Simulation summary

When rhombohedral Mn₂₃O₄₂(AsO₄)₂ (R-3, no. 148) is calculated with r²SCAN+U+rVV10, the atomic volume is 12.4 Å^3/atom.
When tetragonal CsIr₂B₂ (I4/mmm, no. 139) is calculated with r2SCAN meta-GGA, the atomic volume is 20.7 Å^3/atom.
When YHfPd6 (R-3m) is calculated with r2SCAN meta-GGA, the atomic volume is 16.4 Å^3/atom.
When orthorhombic CaCu₂Be₂Si (Cmmm, no. 65) is calculated with DFT (PBEsol), the atomic volume is 13.2 Å^3/atom.